| crystal | symmetry | theory | result |
|---|---|---|---|
| CsKTi2O12I2 | C2 | SevenNet-l3i5 (machine-learned potential) | Hill-averaged shear modulus G_H 19.80 GPa; E_Hill 52.07 GPa; highest Γ-point phonon frequency of the simulation cell 676.3 cm^-1; energy of mixing ΔE_mix (reference states: CsTiO6I and KTiO6I, both in space group P312) 9.053 meV per atom; ν_H 0.315; polycrystalline longitudinal sound velocity 4.375 km s⁻¹ |
| TiNb2Si6 | C222 | PET-OMat-S (machine-learned potential) | Hill-averaged shear modulus G_H 117.2 GPa; E_Hill 283.1 GPa; highest Γ-point phonon frequency of the simulation cell 390.0 cm^-1; ν_H 0.207; polycrystalline longitudinal sound velocity 7.904 km s⁻¹; polycrystalline transverse sound velocity 4.804 km s⁻¹ |